Mg diffusion along the coincident-site Cu(111)/SiO₂(0001) heterointerface (O-terminated α-quartz SiO₂) (4:1 coincidence cell, rotation angle 0°, SiO₂ strained by 2.8% and 2.8%) was studied in PBEsol (remark: the same calculation in r2SCAN missed its lab check; an idealized interface; the defect probably lies lower away from the interface), where its energy of Mg in the substitutional position above its ground-state configuration there equals 1.28 eV.